Computed values

- Sc4As3Sb (Cmmm): GGA-PBEsol lattice constant a 7.824 Å, lattice constant b 11.04 Å, lattice constant c 3.889 Å, density 5.205 g/cm³, mean distance to the nearest neighbour 2.721 Å